Computed values

1. V-Co compound V₅Co (Cmmm): HISS theoretical band gap 0.0 eV
2. CaLa₂ZrO₆ (calcium lanthanum zirconium oxide) (R3̄), (112̄0) surface, 8.9-Å-thick slab: GGA-PBEsol ionization energy 5.3 eV
3. Sc2In2GaN5 (C2/m), (100) surface, 18.4 Å film: r²SCAN+SOC WF 5.3 eV
4. Cu-Co-Al compound CuCoAl (P6̄2m): r2SCAN meta-GGA density of states N(E) averaged over approximately E_F ± 0.4 eV 0.479 states/eV per atom, spin polarization near E_F -18.34 %, largest atomic spin magnetic moment 1.509 μ_B
5. Y₂La₄Sb₃P (Amm2): r2SCAN meta-GGA volumetric mass density 6.193 g/cm3, average nearest-neighbour interatomic distance 3.116 Å, cell parameter a 4.351 Å, length of lattice vector b 11.72 Å, lattice constant c 11.88 Å, average distance between Sb and its 9 nearest neighbours 3.337 Å
6. AgCuAl₂Se₄ (silver copper aluminum selenide) (I4̄2m): HISS+SOC theoretical lowest direct band-gap energy E_dir 2.149 eV
7. Zn₅Be₂S₄Se₃ (R3m), Bi-on-Se substitution (site 1 of 3), on 1 of 9 sublattice sites: r2SCAN meta-GGA energy of substitution 3.7 eV
8. D022 Al₃Nb (I4/mmm), Hg-on-Al substitution (site 2 of 2), on 1 of 27 sublattice sites: r²SCAN+D3(BJ) density of states N(E) averaged over approximately E_F ± 0.4 eV 0.209 states/eV per atom
9. Co2PtNi2Al5 (P4/mmm): optB88-vdW density of states N(E) averaged over approximately E_F ± 0.2 eV 0.446 states/eV per atom
10. Mn₂Ta₂O₇ (manganese tantalum oxide) (C2/m), (110) surface, 10.5-Å-thick slab: HSE12s (remark: not the ground state) CBM depth below vacuum 3.0 eV
11. TiNbCoSi2 (C2/m): PBEsol+DMFT largest local d moment surviving at long times in the paramagnet 0.135 μ_B, maximum instantaneous local moment of a d shell 1.736 μ_B, mass enhancement factor 1.212
12. ZnSnSSe (R3m), two-dimensional crystal, 2-layer-thick film: HSE06@PBE theoretical lowest direct band-gap energy E_dir 2.115 eV
13. V6Mo2Mn (C2/m), (010) surface, 6.4 Å film: GGA-PBEsol WF 4.9 eV
14. Fe-Pt-Ni compound Fe₅Pt₄Ni (Pmmm): PET-OMat-S (machine-learned potential) bulk modulus K 157 GPa
15. Zn₁₂SbAs₇O₂₄ (P1): HSE06 hybrid DFT m_e* 2.89 mₑ
16. Ca₃SeC₃(112̄0) (P6̄m2), 10.1-Å-thick slab: sX-LDA theoretical lowest direct band-gap energy E_dir 0.677 eV
17. CsRbMgSn (Amm2), As substituting for Sn (site 1 of 2), 1 in 8: r²SCAN+D3(BJ)-ATM (remark: doubtful) energy of substitution -0.8 eV
18. Ca-Ni-Ga compound Ca₃Ni₂Ga₃ (P2₁/m), Sc-on-Ca substitution (9-fold site), on 1 of 12 sublattice sites: PET-OMat-S (machine-learned potential) energy of substitution -0.2 eV
19. Ag-In compound AgIn₄ (I4/m), (100) surface, 3.4-Å-thick slab: HISS (remark: doubtful: it includes the strain energy of another functional's geometry) surface energy σ 0.6 J/m²
20. Ba-Pt-Al compound BaPtAl₂ (R3m), (112̄0) surface, 8.7-Å-thick slab: optB88-vdW (remark: doubtful) density of states N(E) averaged over approximately E_F ± 0.2 eV 0.586 states/eV per atom
21. Ni₆Ge₂Si(101̄0) (P6̄2m), 5.6-Å-thick slab: HSE06 hybrid DFT (remark: doubtful: it includes the strain energy of another functional's geometry) surface energy σ 1.9 J/m²
22. Pt2Ni (I4/mmm), (100) surface, 8.1 Å film: optB86b-vdW density of states N(E) averaged over approximately E_F ± 0.2 eV 1.805 states/eV per atom, spin polarization near E_F -34.04 %, largest atomic spin magnetic moment 0.888 μ_B
23. TaLaN₂O(010) (P2₁/m), 5.8-Å-thick slab: r2SCAN meta-GGA surface energy σ 1.2 J/m²
24. Li₃SbNi₂O₆(010) (C2/m), 4.5-Å-thick slab: HSE06 hybrid DFT magnetic moment 0.3 μ_B/atom
25. D03 Ta₃W: MS-PBEl volume per atom 17 Å³ per atom
26. V-Fe-Ir compound V₆FeIr (Pm3̄): BEEF-vdW formation energy per atom -0.3 eV per atom
27. Pd3Bi3Sb (R-3), Pb substituting for Bi, 1 in 12: PET-OMat-S (machine-learned potential) energy of substitution 0.0 eV
28. monoclinic TaLaO₄, Sc-on-Ta substitution, on 1 of 4 sublattice sites: r2SCAN meta-GGA energy of substitution 4.1 eV
29. Zn₂CdS₂Se(112̄0) (R3m), 3.9-Å-thick slab: GGA-PBEsol ionization energy 6.1 eV
30. V₂HfTa₂C₅ (vanadium hafnium tantalum carbide) (R3m): r²SCAN-L density of states N(E) averaged over approximately E_F ± 0.4 eV 0.381 states/eV per atom
31. KAt (Fm3̄m), neutral K-site vacancy, 32-atom supercell: r2SCAN meta-GGA average outward movement of the atoms coordinating the defect site 0.050 Å, maximum host-atom displacement 0.050 Å
32. K₂HOBr(010) (P2₁/m), 6.3-Å-thick slab: HSE06 hybrid DFT surface energy σ 0.3 J/m²